According to vdW-DF-cx, Ba3Be3As2PH3 in R3 (remark: doubtful: it includes the strain energy of another functional's geometry) has a mixing enthalpy with respect to P3m1 BaBePH and P3m1 BaBeAsH of -0.186 meV/atom.